Simulation summary

Compound & System & Functional & Remark & Shift on doping of the lowest level into which the valence band edge splits (majority spin) [eV] & Spectral weight of the lowest level into which the valence band edge splits (majority spin) [%] & Shift on doping of the second-lowest level into which the valence band edge splits (majority spin) [eV] & Spectral weight of the second-lowest level into which the valence band edge splits (majority spin) [%] \\
\hline
heavily tin-doped GaN (P63mc, 2.78% of the nitrogen replaced, 1.2×10²¹ dopant atoms/cm³) & periodic array of neutral dopants, at the undoped r2SCAN lattice, no spin-orbit coupling & r²SCAN & not checked against measurements & -0.119 & 79 & 1.621 & 11 \\